crystal, case, functional, remark, result
SF6 adsorbed on amorphous Si3N4 with 4.3 NH2 and 4.3 NH per nm², "coverage 0.86 per nm², intact", r2SCAN+rVV10, "one small patch, and a learned potential made the glass; the surface is metastable, as it has a lower form", closest-contact distance between adsorbate F and surface H atoms not bonded to each other 2.27 Å; largest Δr(S–F) upon adsorption 0.009 Å
CF4 on the TiN(111) surface passivated by a complete layer of NH where the next N layer would be, "coverage 1.08 per nm², intact", r2SCAN+rVV10, an idealized termination, closest-contact distance between adsorbate F and surface H atoms not bonded to each other 2.59 Å; largest Δr(C–F) upon adsorption 0.000 Å